{"formula": "InGaZnO₄ in the amorphous state", "case": "O atom (bonded to 1 In, 1 Ga and 1 Zn; 3.30 Å from the defect) at interstitial H (charge -1; as H on metal; nearest metals Zn at 1.7 Å, Zn at 1.7 Å, Zn at 2.6 Å, Zn at 2.8 Å and Zn at 3.3 Å)", "xc": "r2SCAN", "remark": "such values missed their lab check; a learned potential made the glass; usually not the lowest form at this charge; includes a lasting rearrangement of the glass", "oxygen-17 quadrupolar coupling C_Q [MHz]": 5.02, "EFG asymmetry parameter η": 0.43}
{"formula": "amorphous Ga-Zn oxide (Ga:Zn = 1:5)", "case": "O atom (bonded to 1 Ga and 2 Zn; 2.88 Å from the defect) at an O vacancy holding one H (charge -1; as H on metal; the missing O was bonded to 1 Ga and 3 Zn; nearest metals Zn at 1.4 Å, Zn at 1.9 Å, Zn at 2.0 Å, Ga at 2.3 Å and Zn at 3.3 Å)", "xc": "LAK on r2SCAN geometries", "remark": "such values missed their lab check; a learned potential made the glass; it may ionize in a larger cell; metals trap two of the electrons, and in HSE06 such forms are almost never as stable as charge +1", "oxygen-17 quadrupolar coupling C_Q [MHz]": 2.98}
{"formula": "a-In–Ga–Zn–O with cation ratio In:Ga:Zn = 2:1:2", "case": "O atom (bonded to 1 In and 3 Zn at 1.87 to 2.17 Å), defect-free, quenched sample 2", "xc": "LAK on r2SCAN geometries", "remark": "such values missed their lab check; a learned potential made the glass", "oxygen-17 quadrupolar coupling C_Q [MHz]": 1.70}
{"formula": "a-In–Ga–Zn–O with cation ratio In:Ga:Zn = 4:2:3", "case": "O atom (bonded to 2 In and 2 Zn at 1.96 to 2.21 Å), defect-free, quenched sample 4", "xc": "r2SCAN", "remark": "such values missed their lab check; a learned potential made the glass", "oxygen-17 quadrupolar coupling C_Q [MHz]": 2.81, "EFG asymmetry parameter η": 0.83}